With DFT-LDA, we obtain for a (101)-oriented Ti4IrRh surface in P4/mmm (d_slab = 11.6 Å) a DOS near E_F (about ±0.2 eV) of 0.831 states/eV per atom.
With PBEsol+DMFT, we obtain for a (100)-oriented CrFe3Ir4 surface in I4/mmm (d_slab = 3.7 Å) a largest local d moment surviving at long times in the paramagnet of 2.345 Bohr magnetons and a maximum equal-time d-shell moment of 2.663 Bohr magnetons.